{"compound": "LaCoSiN", "space_group": "#129", "method": "r2SCAN", "real part of the dielectric function at 633 nm": 6.6, "imaginary part of the dielectric function at 633 nm": 8.6}